Relaxed structures from a DFT study of MoO2Cl2 adsorbed on bare Ni(100)

They can include metastable forms and reference structures, such as a clean host or a free molecule. Learned potentials proposed many of the starting structures, and made any amorphous part.

A slab (Cl2MoNi64O2, net moment 48.6 μB), relaxed in r2SCAN+rVV10 with the first 32 atoms held:
69
Lattice="9.8011 0 0 0 9.8011 0 0 0 26" pbc="T T F"
Ni 1.225 1.225 5
Ni 3.675 1.225 5
Ni 6.126 1.225 5
Ni 8.576 1.225 5
Ni 1.225 3.675 5
Ni 3.675 3.675 5
Ni 6.126 3.675 5
Ni 8.576 3.675 5
Ni 1.225 6.126 5
Ni 3.675 6.126 5
Ni 6.126 6.126 5
Ni 8.576 6.126 5
Ni 1.225 8.576 5
Ni 3.675 8.576 5
Ni 6.126 8.576 5
Ni 8.576 8.576 5
Ni 0 0 6.733
Ni 2.45 0 6.733
Ni 4.901 0 6.733
Ni 7.351 0 6.733
Ni 0 2.45 6.733
Ni 2.45 2.45 6.733
Ni 4.901 2.45 6.733
Ni 7.351 2.45 6.733
Ni 0 4.901 6.733
Ni 2.45 4.901 6.733
Ni 4.901 4.901 6.733
Ni 7.351 4.901 6.733
Ni 0 7.351 6.733
Ni 2.45 7.351 6.733
Ni 4.901 7.351 6.733
Ni 7.351 7.351 6.733
Ni 1.239 1.218 8.482
Ni 3.694 1.231 8.525
Ni 6.12 1.234 8.524
Ni 8.578 1.221 8.496
Ni 1.212 3.666 8.464
Ni 3.676 3.655 8.483
Ni 6.141 3.679 8.5
Ni 8.554 3.657 8.518
Ni 1.215 6.135 8.477
Ni 6.134 6.129 8.504
Ni 8.569 6.108 8.502
Ni 3.651 6.164 8.467
Ni 1.233 8.58 8.469
Ni 3.691 8.58 8.528
Ni 6.118 8.563 8.507
Ni 8.578 8.576 8.479
Ni 0.02 4.896 10.147
Ni 2.403 4.889 10.126
Ni 4.794 4.906 10.106
Ni 2.446 0 10.163
Ni 0.028 2.439 10.156
Ni 2.433 2.453 10.17
Ni 0.005 7.356 10.155
Ni 2.418 7.364 10.154
Ni 7.382 7.361 10.155
Ni 7.381 9.75 10.157
Ni 0.016 9.795 10.157
Ni 4.903 9.771 10.219
Ni 7.406 2.426 10.25
Ni 4.861 2.535 10.343
Ni 7.41 4.901 10.296
Ni 4.912 7.371 10.337
O 4.934 5.941 11.707
Cl 6.096 1.745 12.089
Mo 5.273 4.216 12.306
Cl 7.597 4.74 12.566
O 4.108 3.83 13.452

A slab (Cl2MoNi64O2, net moment 48.2 μB), relaxed in r2SCAN+rVV10 with the first 32 atoms held:
69
Lattice="9.8011 0 0 0 9.8011 0 0 0 26" pbc="T T F"
Ni 1.225 1.225 5
Ni 3.675 1.225 5
Ni 6.126 1.225 5
Ni 8.576 1.225 5
Ni 1.225 3.675 5
Ni 3.675 3.675 5
Ni 6.126 3.675 5
Ni 8.576 3.675 5
Ni 1.225 6.126 5
Ni 3.675 6.126 5
Ni 6.126 6.126 5
Ni 8.576 6.126 5
Ni 1.225 8.576 5
Ni 3.675 8.576 5
Ni 6.126 8.576 5
Ni 8.576 8.576 5
Ni 0 0 6.733
Ni 2.45 0 6.733
Ni 4.901 0 6.733
Ni 7.351 0 6.733
Ni 0 2.45 6.733
Ni 2.45 2.45 6.733
Ni 4.901 2.45 6.733
Ni 7.351 2.45 6.733
Ni 0 4.901 6.733
Ni 2.45 4.901 6.733
Ni 4.901 4.901 6.733
Ni 7.351 4.901 6.733
Ni 0 7.351 6.733
Ni 2.45 7.351 6.733
Ni 4.901 7.351 6.733
Ni 7.351 7.351 6.733
Ni 1.23 1.229 8.472
Ni 3.67 1.218 8.486
Ni 6.126 1.22 8.475
Ni 8.587 1.23 8.477
Ni 1.223 3.678 8.479
Ni 3.69 3.662 8.505
Ni 6.119 3.676 8.494
Ni 8.548 3.676 8.512
Ni 1.216 6.125 8.486
Ni 3.677 6.11 8.486
Ni 6.144 6.124 8.517
Ni 8.555 6.13 8.527
Ni 1.226 8.574 8.489
Ni 3.679 8.593 8.486
Ni 6.142 8.568 8.484
Ni 8.574 8.591 8.508
Ni 0.027 0.016 10.145
Ni 2.442 0.004 10.15
Ni 2.431 2.45 10.148
Ni 0.014 2.454 10.149
Ni 7.394 0.014 10.202
Ni 4.846 2.433 10.199
Ni 7.396 2.46 10.198
Ni 2.425 4.898 10.155
Ni 9.8 4.892 10.156
Ni 2.469 7.348 10.159
Ni 0.034 7.351 10.164
Ni 4.868 7.366 10.164
Ni 4.871 9.742 10.223
Ni 4.824 4.85 10.281
Ni 7.36 4.873 10.285
Ni 7.364 7.424 10.289
Cl 6.117 1.243 11.773
O 6.046 4.699 11.761
Mo 5.69 6.468 12.138
Cl 7.742 7.563 12.53
O 4.527 6.804 13.309

A slab (Cl2MoNi64O2, net moment 48.3 μB), relaxed in r2SCAN+rVV10 with the first 32 atoms held:
69
Lattice="9.8011 0 0 0 9.8011 0 0 0 26" pbc="T T F"
Ni 1.225 1.225 5
Ni 3.675 1.225 5
Ni 6.126 1.225 5
Ni 8.576 1.225 5
Ni 1.225 3.675 5
Ni 3.675 3.675 5
Ni 6.126 3.675 5
Ni 8.576 3.675 5
Ni 1.225 6.126 5
Ni 3.675 6.126 5
Ni 6.126 6.126 5
Ni 8.576 6.126 5
Ni 1.225 8.576 5
Ni 3.675 8.576 5
Ni 6.126 8.576 5
Ni 8.576 8.576 5
Ni 0 0 6.733
Ni 2.45 0 6.733
Ni 4.901 0 6.733
Ni 7.351 0 6.733
Ni 0 2.45 6.733
Ni 2.45 2.45 6.733
Ni 4.901 2.45 6.733
Ni 7.351 2.45 6.733
Ni 0 4.901 6.733
Ni 2.45 4.901 6.733
Ni 4.901 4.901 6.733
Ni 7.351 4.901 6.733
Ni 0 7.351 6.733
Ni 2.45 7.351 6.733
Ni 4.901 7.351 6.733
Ni 7.351 7.351 6.733
Ni 1.213 1.232 8.513
Ni 3.683 1.229 8.481
Ni 6.133 1.248 8.49
Ni 8.591 1.217 8.483
Ni 1.224 3.68 8.486
Ni 3.672 3.675 8.474
Ni 6.122 3.672 8.491
Ni 8.578 3.675 8.48
Ni 1.2 6.13 8.517
Ni 3.675 6.12 8.472
Ni 6.142 6.11 8.51
Ni 8.573 6.147 8.513
Ni 1.233 8.582 8.498
Ni 3.683 8.581 8.472
Ni 6.124 8.56 8.489
Ni 8.578 8.559 8.516
Ni 2.495 0.014 10.14
Ni 2.462 2.457 10.15
Ni 2.457 4.9 10.148
Ni 4.88 4.896 10.148
Ni 2.472 7.343 10.135
Ni 4.859 7.351 10.143
Ni 4.923 0.003 10.153
Ni 7.323 0.022 10.165
Ni 0.033 2.439 10.22
Ni 7.321 2.398 10.224
Ni 4.887 2.454 10.151
Ni 0.032 4.935 10.221
Ni 7.311 4.888 10.209
Ni 0.057 0.052 10.272
Ni 0.055 7.348 10.287
Ni 7.252 7.277 10.307
Cl 8.593 3.699 11.786
O 0.123 8.646 11.809
Mo 8.145 8.904 12.093
O 7.391 7.318 12.194
Cl 7.547 0.522 13.75

A slab (Cl2MoNi64O2, net moment 48.4 μB), relaxed in r2SCAN+rVV10 with the first 32 atoms held:
69
Lattice="9.8011 0 0 0 9.8011 0 0 0 26" pbc="T T F"
Ni 1.225 1.225 5
Ni 3.675 1.225 5
Ni 6.126 1.225 5
Ni 8.576 1.225 5
Ni 1.225 3.675 5
Ni 3.675 3.675 5
Ni 6.126 3.675 5
Ni 8.576 3.675 5
Ni 1.225 6.126 5
Ni 3.675 6.126 5
Ni 6.126 6.126 5
Ni 8.576 6.126 5
Ni 1.225 8.576 5
Ni 3.675 8.576 5
Ni 6.126 8.576 5
Ni 8.576 8.576 5
Ni 0 0 6.733
Ni 2.45 0 6.733
Ni 4.901 0 6.733
Ni 7.351 0 6.733
Ni 0 2.45 6.733
Ni 2.45 2.45 6.733
Ni 4.901 2.45 6.733
Ni 7.351 2.45 6.733
Ni 0 4.901 6.733
Ni 2.45 4.901 6.733
Ni 4.901 4.901 6.733
Ni 7.351 4.901 6.733
Ni 0 7.351 6.733
Ni 2.45 7.351 6.733
Ni 4.901 7.351 6.733
Ni 7.351 7.351 6.733
Ni 1.22 1.223 8.502
Ni 3.652 1.241 8.496
Ni 6.124 1.22 8.469
Ni 8.59 1.227 8.492
Ni 1.243 3.669 8.521
Ni 3.669 3.692 8.531
Ni 6.127 3.674 8.482
Ni 8.57 3.674 8.5
Ni 1.241 6.124 8.481
Ni 3.677 6.121 8.491
Ni 6.13 6.131 8.488
Ni 8.569 6.13 8.471
Ni 1.221 8.575 8.472
Ni 3.703 8.564 8.494
Ni 6.126 8.577 8.496
Ni 8.551 8.556 8.502
Ni 4.901 0.021 10.149
Ni 4.913 2.431 10.149
Ni 7.322 2.435 10.15
Ni 0.015 7.33 10.146
Ni 2.432 7.392 10.137
Ni 2.458 9.777 10.136
Ni 9.788 9.756 10.142
Ni 7.346 0.02 10.151
Ni 4.915 4.857 10.211
Ni 7.401 4.86 10.222
Ni 9.778 4.938 10.164
Ni 4.862 7.385 10.224
Ni 7.391 7.385 10.228
Ni 2.473 2.397 10.291
Ni 9.73 2.4 10.276
Ni 2.525 5.008 10.301
O 1.159 2.336 11.801
Cl 6.127 6.148 11.784
Mo 0.898 4.114 12.089
O 2.48 4.877 12.188
Cl 9.279 4.716 13.742

A slab (Cl2MoNi64O2, net moment 39.6 μB), relaxed in rev-vdW-DF2 with the first 32 atoms held:
69
Lattice="9.8913 0 0 0 9.8913 0 0 0 26.2392" pbc="T T F"
Ni 1.236 1.236 5.046
Ni 3.709 1.236 5.046
Ni 6.182 1.236 5.046
Ni 8.655 1.236 5.046
Ni 1.236 3.709 5.046
Ni 3.709 3.709 5.046
Ni 6.182 3.709 5.046
Ni 8.655 3.709 5.046
Ni 1.236 6.182 5.046
Ni 3.709 6.182 5.046
Ni 6.182 6.182 5.046
Ni 8.655 6.182 5.046
Ni 1.236 8.655 5.046
Ni 3.709 8.655 5.046
Ni 6.182 8.655 5.046
Ni 8.655 8.655 5.046
Ni 0 0 6.795
Ni 2.473 0 6.795
Ni 4.946 0 6.795
Ni 7.419 0 6.795
Ni 0 2.473 6.795
Ni 2.473 2.473 6.795
Ni 4.946 2.473 6.795
Ni 7.419 2.473 6.795
Ni 0 4.946 6.795
Ni 2.473 4.946 6.795
Ni 4.946 4.946 6.795
Ni 7.419 4.946 6.795
Ni 0 7.419 6.795
Ni 2.473 7.419 6.795
Ni 4.946 7.419 6.795
Ni 7.419 7.419 6.795
Ni 1.236 1.248 8.532
Ni 1.236 6.168 8.546
Ni 1.236 8.65 8.529
Ni 3.709 8.65 8.547
Ni 8.656 8.65 8.546
Ni 3.723 1.245 8.558
Ni 6.182 1.228 8.598
Ni 8.642 1.245 8.558
Ni 1.236 3.713 8.556
Ni 3.721 3.698 8.57
Ni 6.182 3.704 8.571
Ni 8.644 3.698 8.57
Ni 3.718 6.186 8.562
Ni 6.182 6.217 8.593
Ni 8.646 6.186 8.563
Ni 6.182 8.655 8.579
Ni 0.046 0.009 10.217
Ni 2.427 0.009 10.217
Ni 0.019 2.468 10.247
Ni 2.454 2.468 10.247
Ni 4.944 4.958 10.245
Ni 7.418 4.957 10.245
Ni 0.036 7.412 10.227
Ni 2.438 7.412 10.227
Ni 4.853 0.033 10.313
Ni 7.511 0.033 10.314
Ni 4.897 2.5 10.349
Ni 7.468 2.5 10.349
Ni 2.474 4.941 10.253
Ni 9.889 4.941 10.253
Ni 4.893 7.375 10.363
Ni 7.472 7.374 10.363
O 4.759 8.63 11.855
O 7.605 8.63 11.854
Cl 6.18 2.255 12.254
Mo 6.182 9.624 12.372
Cl 6.182 0.099 14.64

A slab (Cl2MoNi64O2, net moment 40.1 μB), relaxed in vdW-DF2 with the first 32 atoms held:
69
Lattice="10.2343 0 0 0 10.2343 0 0 0 27.1492" pbc="T T F"
Ni 1.279 1.279 5.221
Ni 3.837 1.279 5.221
Ni 6.397 1.279 5.221
Ni 8.955 1.279 5.221
Ni 1.279 3.837 5.221
Ni 3.837 3.837 5.221
Ni 6.397 3.837 5.221
Ni 8.955 3.837 5.221
Ni 1.279 6.397 5.221
Ni 3.837 6.397 5.221
Ni 6.397 6.397 5.221
Ni 8.955 6.397 5.221
Ni 1.279 8.955 5.221
Ni 3.837 8.955 5.221
Ni 6.397 8.955 5.221
Ni 8.955 8.955 5.221
Ni 0 0 7.031
Ni 2.558 0 7.031
Ni 5.118 0 7.031
Ni 7.676 0 7.031
Ni 0 2.558 7.031
Ni 2.558 2.558 7.031
Ni 5.118 2.558 7.031
Ni 7.676 2.558 7.031
Ni 0 5.118 7.031
Ni 2.558 5.118 7.031
Ni 5.118 5.118 7.031
Ni 7.676 5.118 7.031
Ni 0 7.676 7.031
Ni 2.558 7.676 7.031
Ni 5.118 7.676 7.031
Ni 7.676 7.676 7.031
Ni 1.279 1.293 8.823
Ni 1.279 6.378 8.838
Ni 1.279 8.949 8.822
Ni 3.84 8.95 8.847
Ni 8.953 8.95 8.848
Ni 3.858 1.285 8.857
Ni 6.397 1.271 8.914
Ni 8.935 1.285 8.858
Ni 1.279 3.842 8.851
Ni 3.855 3.822 8.87
Ni 6.397 3.828 8.873
Ni 8.938 3.822 8.87
Ni 3.849 6.402 8.858
Ni 6.397 6.438 8.896
Ni 8.944 6.402 8.858
Ni 6.397 8.956 8.889
Ni 0.052 0.011 10.56
Ni 2.507 0.011 10.559
Ni 0.023 2.554 10.596
Ni 2.535 2.554 10.596
Ni 2.561 5.111 10.599
Ni 5.116 5.126 10.592
Ni 7.678 5.126 10.592
Ni 10.233 5.111 10.6
Ni 0.043 7.663 10.57
Ni 2.516 7.663 10.569
Ni 5.006 0.048 10.677
Ni 7.787 0.049 10.677
Ni 5.047 2.599 10.716
Ni 7.746 2.6 10.716
Ni 5.043 7.598 10.735
Ni 7.75 7.598 10.735
O 4.962 8.933 12.258
O 7.832 8.932 12.26
Cl 6.396 2.278 12.771
Mo 6.397 9.917 12.819
Cl 6.397 10.194 15.144

A slab (Cl2MoNi64O2, net moment 39.5 μB), relaxed in rev-vdW-DF2 with the first 32 atoms held:
69
Lattice="9.8913 0 0 0 9.8913 0 0 0 26.2392" pbc="T T F"
Ni 1.236 1.236 5.046
Ni 3.709 1.236 5.046
Ni 6.182 1.236 5.046
Ni 8.655 1.236 5.046
Ni 1.236 3.709 5.046
Ni 3.709 3.709 5.046
Ni 6.182 3.709 5.046
Ni 8.655 3.709 5.046
Ni 1.236 6.182 5.046
Ni 3.709 6.182 5.046
Ni 6.182 6.182 5.046
Ni 8.655 6.182 5.046
Ni 1.236 8.655 5.046
Ni 3.709 8.655 5.046
Ni 6.182 8.655 5.046
Ni 8.655 8.655 5.046
Ni 0 0 6.795
Ni 2.473 0 6.795
Ni 4.946 0 6.795
Ni 7.419 0 6.795
Ni 0 2.473 6.795
Ni 2.473 2.473 6.795
Ni 4.946 2.473 6.795
Ni 7.419 2.473 6.795
Ni 0 4.946 6.795
Ni 2.473 4.946 6.795
Ni 4.946 4.946 6.795
Ni 7.419 4.946 6.795
Ni 0 7.419 6.795
Ni 2.473 7.419 6.795
Ni 4.946 7.419 6.795
Ni 7.419 7.419 6.795
Ni 6.18 1.233 8.544
Ni 1.253 6.176 8.548
Ni 6.186 6.184 8.54
Ni 8.647 6.185 8.539
Ni 1.232 8.655 8.539
Ni 1.231 1.238 8.56
Ni 8.667 1.242 8.565
Ni 3.69 1.255 8.566
Ni 1.254 3.704 8.588
Ni 3.7 3.723 8.604
Ni 6.181 3.71 8.553
Ni 8.652 3.702 8.573
Ni 3.713 6.175 8.559
Ni 3.729 8.645 8.559
Ni 8.637 8.641 8.566
Ni 6.184 8.651 8.562
Ni 4.947 0.019 10.246
Ni 7.414 0.02 10.247
Ni 4.954 2.451 10.246
Ni 7.393 2.456 10.247
Ni 9.865 4.987 10.247
Ni 0.017 7.402 10.238
Ni 2.454 7.463 10.232
Ni 9.883 9.843 10.238
Ni 2.48 9.862 10.231
Ni 4.969 4.91 10.289
Ni 7.463 4.911 10.299
Ni 4.913 7.45 10.301
Ni 7.453 7.453 10.303
Ni 2.484 2.411 10.364
Ni 9.838 2.419 10.364
Ni 2.544 5.049 10.384
Cl 6.195 6.204 11.813
O 1.19 2.343 11.889
Mo 0.914 4.128 12.178
O 2.492 4.922 12.281
Cl 9.361 4.719 13.824

A slab (Cl2MoNi64O2, net moment 39.9 μB), relaxed in vdW-DF2 with the first 32 atoms held:
69
Lattice="10.2343 0 0 0 10.2343 0 0 0 27.1492" pbc="T T F"
Ni 1.279 1.279 5.221
Ni 3.837 1.279 5.221
Ni 6.397 1.279 5.221
Ni 8.955 1.279 5.221
Ni 1.279 3.837 5.221
Ni 3.837 3.837 5.221
Ni 6.397 3.837 5.221
Ni 8.955 3.837 5.221
Ni 1.279 6.397 5.221
Ni 3.837 6.397 5.221
Ni 6.397 6.397 5.221
Ni 8.955 6.397 5.221
Ni 1.279 8.955 5.221
Ni 3.837 8.955 5.221
Ni 6.397 8.955 5.221
Ni 8.955 8.955 5.221
Ni 0 0 7.031
Ni 2.558 0 7.031
Ni 5.118 0 7.031
Ni 7.676 0 7.031
Ni 0 2.558 7.031
Ni 2.558 2.558 7.031
Ni 5.118 2.558 7.031
Ni 7.676 2.558 7.031
Ni 0 5.118 7.031
Ni 2.558 5.118 7.031
Ni 5.118 5.118 7.031
Ni 7.676 5.118 7.031
Ni 0 7.676 7.031
Ni 2.558 7.676 7.031
Ni 5.118 7.676 7.031
Ni 7.676 7.676 7.031
Ni 6.393 1.274 8.836
Ni 6.394 3.839 8.844
Ni 6.402 6.401 8.843
Ni 8.951 6.394 8.841
Ni 1.273 8.955 8.828
Ni 1.272 1.284 8.859
Ni 3.812 1.306 8.865
Ni 8.972 1.288 8.863
Ni 1.298 3.833 8.898
Ni 8.954 3.835 8.877
Ni 3.826 3.86 8.915
Ni 1.296 6.383 8.851
Ni 3.841 6.387 8.859
Ni 3.867 8.943 8.855
Ni 8.929 8.934 8.866
Ni 6.398 8.95 8.861
Ni 5.117 0.027 10.592
Ni 7.672 0.024 10.594
Ni 5.128 2.538 10.594
Ni 7.641 2.538 10.59
Ni 5.139 5.069 10.639
Ni 7.727 5.066 10.641
Ni 10.2 5.169 10.642
Ni 0.02 7.664 10.583
Ni 2.539 7.735 10.572
Ni 2.566 10.202 10.572
Ni 10.224 10.181 10.58
Ni 2.596 2.465 10.733
Ni 10.146 2.477 10.731
Ni 5.066 7.729 10.66
Ni 7.728 7.723 10.664
Ni 2.657 5.257 10.759
O 1.216 2.547 12.274
Cl 6.394 6.475 12.297
Mo 0.912 4.335 12.632
O 2.491 5.169 12.712
Cl 9.677 4.884 14.325
